When Se substituting for Cl (site 6 of 6) in Ir2Cl3Br3 (Pm) (1 in 12) is calculated with PBE, the net spin magnetization integrated over the cell is 1 Bohr magnetons and the highest spin magnetic moment among all atomic sites is 0.248 Bohr magnetons.
We ran PET-OMAD-S (machine-learned potential) on Br incorporated on the Te sublattice (Br_Te) (site 4 of 4) in Ge₄SSnTe₄ (Cm) (1 in every 12 substituted) (remark: doubtful: it includes the strain energy of another functional's geometry) and found that its ΔE_sub is -0.28 eV.